the first transition state (TS1) in the aqueous reaction of F⁻ with In(NH$_{2}$)$_{2}$(NH$_{3}$)-NHIn(NH$_{2}$)$_{2}$(NH$_{3}$) (InN model cluster, In-N scission) (3 further explicit waters, etchant at 1 mol/L, a path on which the metal first binds the new group; at this point: In-F forms) was studied in ωB97M-V/SMD//B3LYP-D4, where its Wiberg bond index (WBI) for the In-N bond to the departing group equals 0.38, its intrinsic atomic orbital partial charge on the central indium atom equals 1.41 e, its leaving-nitrogen IAO charge equals -1.02 e and its Wiberg bond index (WBI) for the incipient In–F bond equals 0.12.